DFT results

crystal	symmetry	functional	result
K<sub>2</sub>ScNp<sub>3</sub>O<sub>12</sub>	C2/m	r2SCAN+U	electrons per atom (filled shells, Np 5f) 3.5; band centre from the valence band top (filled shells, Np 5f) -1.64 eV; electrons per atom (filled shells, O 2p) 4.5; band centre from the valence band top (filled shells, O 2p) -2.14 eV
K<sub>4</sub>Tl<sub>3</sub>MnO<sub>8</sub>	C2/m	r2SCAN	electrons per atom (filled shells, K 3p) 5.9; band centre from the valence band top (filled shells, K 3p) -13.47 eV; electrons per atom (filled shells, Tl 6s) 0.8; band centre from the valence band top (filled shells, Tl 6s) -6.05 eV; electrons per atom (filled shells, Tl 6p) 0.7; band centre from the valence band top (filled shells, Tl 6p) -3.58 eV
NpRhIr2B2	Cmmm	r2SCAN	electrons per atom (filled shells, Ir 5d) 7.8; band centre from the Fermi level (filled shells, Ir 5d) -3.89 eV; electrons per atom (filled shells, B 2p) 2.4; band centre from the Fermi level (filled shells, B 2p) -4.90 eV
La<sub>7</sub>Ru<sub>4</sub>C<sub>9</sub>	C2/m	r2SCAN	electrons per atom (filled shells, C 2p) 3.1; band centre from the Fermi level (filled shells, C 2p) -4.02 eV
Pt<sub>2</sub>NiGe	Fmmm	r2SCAN	electrons per atom (filled shells, Pt 5d) 9.0; band centre from the Fermi level (filled shells, Pt 5d) -3.79 eV; electrons per atom (filled shells, Ni 3d) 8.9; band centre from the Fermi level (filled shells, Ni 3d) -1.66 eV; electrons per atom (filled shells, Ge 4s) 1.5; band centre from the Fermi level (filled shells, Ge 4s) -9.77 eV
Cs<sub>2</sub>Na<sub>2</sub>NpTe<sub>4</sub>	C2/m	r2SCAN+rVV10	electrons per atom (filled shells, Cs 5p) 6.0; band centre from the valence band top (filled shells, Cs 5p) -8.29 eV; electrons per atom (filled shells, Np 6d) 2.2; electrons per atom (filled shells, Np 5f) 4.0; band centre from the valence band top (filled shells, Np 5f) -0.84 eV; electrons per atom (filled shells, Te 5s) 1.8
GeIrS<sub>3</sub>	P2<sub>1</sub>/m	r2SCAN+rVV10	electrons per atom (filled shells, Ge 4s) 1.6; band centre from the Fermi level (filled shells, Ge 4s) -7.81 eV; electrons per atom (filled shells, Ge 4p) 2.1; electrons per atom (filled shells, Ir 5d) 7.6; band centre from the Fermi level (filled shells, Ir 5d) -3.03 eV; electrons per atom (filled shells, S 3p) 4.4
Ti<sub>3</sub>Ni<sub>2</sub>	Pmmm	r2SCAN	electrons per atom (filled shells, Ti 3d) 3.0; band centre from the Fermi level (filled shells, Ti 3d) -1.82 eV; electrons per atom (filled shells, Ni 3d) 8.8; band centre from the Fermi level (filled shells, Ni 3d) -2.55 eV